Calculated properties

Crystal; Symmetry; Theory; WF [eV]
orthorhombic Nb5Ge(100) slab; Cmmm; DFT-LDA; 4.68